Calculated properties

## AlN, Ge migration by the interstitial mechanism, wurtzite, charge +4
DFT-r2SCAN results
remark: In r2SCAN a form with the displaced host atom further from the guest, or the host further rearranged, lies up to 0.5 eV below the lowest compact form; this method missed its lab check
barrier height for (0 0 1) in-plane migration: 2.42 eV

## AlAs, Hf<sub>i</sub> diffusion, 1+ charge state, unpaired electrons: 3
RPA+ on HSE06's orbitals results
remark: If the spin changes on the way, to 1 unpaired electrons, the barrier in r2SCAN could be as low as 1.39 eV
activation energy for 3D migration: 2.16 eV

## GaSb, Na<sub>i</sub> diffusion, 1+ charge state
RPA+ on r2SCAN's orbitals results
activation energy for 3D migration: 0.92 eV

## MoS<sub>2</sub> (space group P6<sub>3</sub>/mmc), migration of the N<sub>S</sub>–V<sub>S</sub> pair, bulk 2H, 1- charge state, unpaired electrons: 2
DFT-r2SCAN results
migration energy for two-dimensional diffusion in the (0 0 1) plane: 2.65 eV
energy of the highest-lying transition state in which the impurity atom moves: 2.65 eV

## Si (space group Fd-3m), Zn migration by the interstitial mechanism, diamond-cubic, charge +2
DFT-HSE06 results
migration barrier for 3D diffusion: 0.42 eV

## GaN, migration of the Mg<sub>Ga</sub>–V<sub>Ga</sub> pair, 4- charge state
CCSD(T) embedded in RPA+ results
remark: The guest and the vacancy have formal charges of one sign, so they may repel, and be kept together only by the definition; this method missed its lab check
barrier height for (0 0 1) in-plane migration: 2.30 eV

## InGaZnO4, Ag migration by the interstitial mechanism, ordered crystalline, charge +1
RPA+ on r2SCAN's orbitals results
remark: this method missed its lab check
ΔE<sub>m</sub> ([0 1 0] direction): 0.34 eV

## HfSiO<sub>4</sub> (space group I4<sub>1</sub>/amd), Fe<sub>i</sub> diffusion, zircon-type, neutral charge state, unpaired electrons: 2
DFT-r2SCAN results
barrier to migration in the [0 0 1] direction: 0.43 eV
3D migration energy E<sub>m</sub> (upper bound): 2.62 eV

## GeO<sub>2</sub>, O vacancy migration, rutile, 2+ charge state
CCSD(T) embedded in RPA+ results
remark: not checked against measurements
E<sub>m</sub> (third-shortest jump, 2.87 Å): 2.90 eV

## ZnTe, Cu<sub>i</sub> diffusion, 1+ charge state
DFT-r2SCAN results
migration barrier for 3D diffusion: 0.27 eV

## ZnO, Co<sub>i</sub> diffusion, 2+ charge state, unpaired electrons: 3
DFT-HSE06 results
migration energy for two-dimensional diffusion in the (0 0 1) plane: 0.70 eV

## Sc2O3 (space group Ia-3), Ti migration by the interstitial mechanism, bixbyite, charge +4
DFT-HSE06 results
remark: r2SCAN's barrier changed by -0.44 eV from the smaller supercell to the larger, so it may not be converged in the cell's size; In r2SCAN a form with the displaced host atom further from the guest, or the host further rearranged, lies up to 0.1 eV below the lowest compact form
migration barrier for 3D diffusion: 1.58 eV